Computed values

Na2Tl3Br5 (C2/m) was studied in DFT-PBEsol (remark: without LO-TO splitting), where its top zone-centre optical mode equals 150 1/cm.
AuCuSi (F-43m) was studied in vdW-DF2 (remark: doubtful), where its mean density of states in a window of roughly ±0.4 eV centred on EF equals 0.384 states/eV per atom.
Zr(Hf) in tetragonal SrHfO3 (substituted fraction x = 1/8) was studied in DD-r2SCANH, where its calculated largest gap near EF equals 6.660 eV and its calculated highest occupied to lowest unoccupied eigenvalue gap equals 6.660 eV. Experiment gives undoped SrHfO3 (cubic perovskite, Pm-3m) a band gap of 6.1 eV.
Within DFT-PBEsol, the (110) surface of RbSnCl2I (P-1) (18.4 Å film) is found to have a surface formation energy of 0.1 J/m².
Within mBEEF, K2AuI5 (C2/m) (remark: doubtful: it includes the strain energy of another functional's geometry) is found to have an enthalpy of formation of -1.0 eV/atom.
NiZn2Al6 (P-62m) was studied in DFT-PBEsol, where its enthalpy of formation equals -0.2 eV/atom.
Within r2SCAN-L, V(Ir)[0] (site 1 of 2) in Mg2Ir3Zn3 (Amm2) (24 atoms per supercell) is found to have a mean density of states in a window of roughly ±0.4 eV centred on EF of 0.437 states/eV per atom.
Vac(S)[0] (site 2 of 8) in VW2TaS8 (P3m1) (36 atoms per supercell) was studied in r2SCAN+D3(BJ) (remark: doubtful), where its total spin magnetic moment of the cell equals 0.073 μ_B.
Within AM05, CaLaPtSi (Pm) is found to have a calculated VBM–CBM gap of 0.0 eV.
The (111) surface of Co3Pd (Pm-3m) (6.2 Å film) was studied in DFT (r2SCAN), where its mean NN distance equals 2.485 Å, its geometric slab thickness excluding atomic radii equals 4.445 Å and its shortest interatomic contact equals 2.455 Å.
Ga2SiO5 (Cmcm) was studied in r2SCAN+D4, where its ⟨ε∞⟩ equals 3.445 and its polarization-averaged long-wavelength refractive index equals 1.856.
Within DFT-PBEsol, the (010) surface plane of Fe5Ir (Cmmm) (8.6 Å slab) is found to have a mean density of states in a window of roughly ±0.2 eV centred on EF of 1.399 states/eV per atom and a maximum local spin moment of 2.955 μ_B.
Sc(Ba)[0] (site 1 of 2) in Ba3Sc2TaO9 (P-3m1) (relative to the pure elements, supercell of 30 atoms) was studied in SevenNet-0 (machine-learned potential), where its defect formation energy equals -2.3 eV.
Within hybrid DFT (HSE06), Cu(Au) (site 2 of 4) in Pt2PdAu9 (P4/mmm) (substituted fraction x = 1/18) is found to have a mean density of states in a window of roughly ±0.4 eV centred on EF of 0.272 states/eV per atom.
Within hybrid DFT (HSE06), Cr substituting for Ta in rock-salt TaC (Fm-3m) (1 in 16) (remark: doubtful) is found to have a total spin magnetic moment of the cell of 2.172 μ_B.
Within DFT-PBEsol, a (100) film of TaRuRhGe (about 8 Å thick) is found to have an a of 3.987 Å, a b lattice parameter of 7.299 Å, a mean NN distance of 2.641 Å and a distance between the outermost atomic planes of 6.160 Å.